r2SCAN shifted to the HSE06 gap run on TiSn3O8 [#71] finished: refractive index at 589 nm (along a) = 2.18, refractive index at 589 nm (along b) = 2.07, refractive index at 589 nm (along c) = 2.04
r2SCAN+rVV10 run on Mg3CdBr8 [R-3m] finished: hole mass (in the ab plane) = 2.4 m_e, hole mass (along c) = 3.0 m_e
r2SCAN meta-GGA run on Pt3AgZn4 [#47] finished: mean Bader charge (Pt) = -0.76 e, mean Bader charge (Ag) = -0.14 e, mean Bader charge (Zn) = 0.60 e
r2SCAN meta-GGA run on BaLaSi2 [#63] finished: energy of formation = -0.69 eV per atom
r2SCAN meta-GGA run on MnPd6Au12 [#148] finished: sizes of spin moments (with spin-orbit coupling, Mn) = 4.13 μB
r2SCAN+rVV10 shifted to the HSE06 gap run on C12H12Cl3FN4O3S [P1] finished: refractive index at long wavelengths = 1.75, electronic permittivity = 3.05, refractive index at 589 nm = 1.79, birefringence at long wavelengths = 0.217, birefringence at 589 nm = 0.247, Abbe number = 23
HSE06 hybrid DFT run on LaP6N12H4 [#39] finished: sizes of the largest moments within atomic spheres (La) = 0.19 μB
r2SCAN meta-GGA run on RuRh9Pt2 [P4/mmm] finished: width of hyperbolic range = 0.00 eV, mean interband ε2 from 800 to 2500 nm = 78
r2SCAN meta-GGA run on Nd3Pd5Sn5 [#12] finished: resistivity times mean free path along worst axis = 62.2 ×10⁻¹⁶ Ω m²
r2SCAN meta-GGA run on La2ZnTi2O8 [#115] finished: shear modulus = 58.4 GPa, Young's modulus = 155 GPa, Poisson ratio = 0.33, density = 5.45 g/cm³, hydrostatic bulk modulus = 147 GPa, universal anisotropy index = 0.91
r2SCAN+rVV10 run on La6AsP2S3 [#12] finished: permittivity at 633 nm (ε1) = 4.6, permittivity at 633 nm (ε2) = 0.85
HSE06 hybrid DFT run on C10H20Cl2CuN4O10 [P-1] finished: sizes of the largest moments within atomic spheres (Cu) = 0.75 μB
r2SCAN+rVV10 run on K2LiMgCl5 [Cmc21] finished: volume = 24.2 Å³ per atom
r2SCAN shifted to the HSE06 gap run on rubidium ozonide [#14] finished: refractive index at long wavelengths = 1.58, electronic permittivity = 2.50, refractive index at 589 nm = 1.62, birefringence at long wavelengths = 0.281, birefringence at 589 nm = 0.335, Abbe number = 18
r2SCAN+rVV10 run on TlRhUSe3 [#63] finished: sizes of spin moments (with spin-orbit coupling, Rh) = 0.20 μB, sizes of spin moments (with spin-orbit coupling, U) = 1.42 μB
r2SCAN meta-GGA run on YZn3As3 [Ama2] finished: electron density of states mass = 1.7 m_e, effective density of conduction states at 300 K = 5.7e+19 per cm³, distance to the next conduction band = 0.00 eV, hole mass = 0.35 m_e, hole density of states mass = 0.43 m_e, effective density of valence states at 300 K = 7.1e+18 per cm³
r2SCAN meta-GGA run on La6Au5Zn [#71] finished: states at the Fermi level per eV per atom of its element (La 5d) = 0.90, states at the Fermi level per eV per atom of its element (La 4f) = 0.12, states at the Fermi level per eV per atom of its element (Au 5d) = 0.083, states at the Fermi level per eV per atom of its element (Zn 3d) = 0.010
r2SCAN+rVV10 shifted to the HSE06 gap run on C2H8Cl2CoN4S2 [Cc] finished: onset of direct absorption at 1 per μm = 3.81 eV, calculated onset above band gap = 0.13 eV, onset of direct absorption at 10 per μm = 3.86 eV, direct absorption at 589 nm = 0.00 per μm, efficiency of an ideal solar cell 0.5 μm thick by direct absorption = 0.2 %
r2SCAN shifted to the HSE06 gap run on LaCuNb2O7Cl [#55] finished: onset of direct absorption at 1 per μm = 3.35 eV, calculated onset above band gap = 0.49 eV, onset of direct absorption at 10 per μm = 3.44 eV, direct absorption at 589 nm = 0.00 per μm, efficiency of an ideal solar cell 0.5 μm thick by direct absorption = 1.9 %
r2SCAN meta-GGA run on BaPdGe2 [R-3m] (remark: metallic, and in good metals electrons carry most of the heat) finished: electronic thermal conductivity by Wiedemann Franz at 300 K = 19 W/(m K), bulk over shear modulus = 2.96, longitudinal sound speed = 3.80 km/s, transverse sound speed = 1.83 km/s, mean sound speed = 2.06 km/s, Debye temperature = 213 K, minimum lattice thermal conductivity = 0.50 W/(m K)
r2SCAN meta-GGA run on La3Ni2Rh6Pt [#166] finished: states at the Fermi level = 0.59 per eV per atom
r2SCAN+rVV10 run on CH3NH3AsO2·H2O [#4] finished: elastic constant (C11) = 25.8 GPa, elastic constant (C12) = 19.2 GPa, elastic constant (C13) = 17.2 GPa, elastic constant (C22) = 57.0 GPa, elastic constant (C23) = 16.4 GPa, elastic constant (C33) = 28.8 GPa
HSE06 hybrid DFT run on FeZrBr7 [#7] finished: sizes of the largest moments within atomic spheres (Fe) = 3.88 μB, sizes of the largest moments within atomic spheres (Br) = 0.20 μB
r2SCAN meta-GGA run on CrAu4Zn3 [#166] finished: elastic constant (C11) = 186 GPa, elastic constant (C12) = 113 GPa, elastic constant (C13) = 95.1 GPa, elastic constant (C33) = 189 GPa, elastic constant (C44) = 20.6 GPa, elastic constant (C14) = -20.7 GPa